Fe2La3Sb3O14 (R-3m, #166) by r2SCAN meta-GGA → magnetization M 0.36 Bohr magnetons per atom